Calculated properties

[r²SCAN] ZrHf3O (space group No. 8), (20-1) surface plane: surface energy = 2.08 J/m2
[PBEsol] Sc8C2N3 (space group No. 12), (310) surface plane: surface energy = 1.48 J/m2
[r²SCAN+rVV10] AgZn2InTe4 (space group I-42m), (102) surface: surface energy = 0.42 J/m2
[r²SCAN] Pd5B (space group C2/m), (001) surface: surface energy = 1.39 J/m2
[r²SCAN] GeSiTe3 (space group No. 162), (10-12) surface plane: surface energy = 0.13 J/m2
[r²SCAN] SrAu2O4 (space group I41/a), (110) surface: surface energy = 1.43 J/m2
[r²SCAN+rVV10] Y4O4S3 (space group Amm2), (001) surface: surface energy = 1.21 J/m2
[r²SCAN] InBa3Se4Cl (space group No. 140), (112) surface plane: surface energy = 0.42 J/m2
[r²SCAN] SnTi2N (space group No. 194), (20-21) surface plane: surface energy = 1.37 J/m2
[r²SCAN] γ-Ga, (111) surface plane: surface energy = 0.59 J/m2; vs measured: Ga (Cmce): mean surface energy = 0.767 J/m² (283 to 293 K)
[r²SCAN+rVV10] Sc3NiSn2 (space group Pnma), (013) surface: surface energy = 1.30 J/m2
[r²SCAN] AuCoO2 (space group No. 194), (11-20) surface plane, ISPIN = 1: surface energy = 1.67 J/m2
[r²SCAN+rVV10] Ga4CdSb4S (space group No. 160), (20-25) surface plane: surface energy = 0.73 J/m2
[r²SCAN] AlZr4C2 (space group No. 63), (001) surface plane: surface energy = 1.87 J/m2
[r²SCAN+rVV10] BeHg4S5 (space group No. 82), (132) surface plane: surface energy = 0.44 J/m2
[r²SCAN] Al9Cu4Sc11 (space group No. 65), (001) surface plane: surface energy = 1.61 J/m2